Simulation summary

* BaAsBS₄ (C2/m): PET-MAD-S 1.6+D3(BJ) (machine-learned potential) volume per atom 25 A^3/atom
* ZnPd2In (P63/mmc): DFT (LDA) volume per atom 16 A^3/atom
* SnGe₄C (Cm): DFT-PBEsol volume per atom 20 A^3/atom
* ordered Na₀.₅Li₀.₅ScS₂ (P3m1), at a pressure of 16 GPa: DFT-r2SCAN volume per atom 16 A^3/atom
* TiAl₅TaCr₂ (Cm): DFT-r2SCAN volume per atom 15 A^3/atom
* Ti₄NbGa₃ (I4/mmm): MACE-MPA-0 (machine-learned potential) volume per atom 16 A^3/atom
* ZrCr6Ge6 (P6/mmm): SOGGA volume per atom 13 A^3/atom
* HfAl₂Ta₆C₆ (Immm): PET-MAD-S 1.6 (machine-learned potential) volume per atom 13 A^3/atom